Calculated properties

Task: estimate the r2SCAN+D3(BJ) result for trigonal ordered Sn₀.₅Ge₀.₅S₀.₅Se₁.₅ (space group P3m1, trigonal) ((0001) plane strained biaxially by -2.4%, remaining dimensions unchanged).
Answer: mean nearest-neighbour (NN) spacing 2.564 Å, min. Se–1NN distance 2.545 Å and longest Se bond length in the first coordination shell 2.642 Å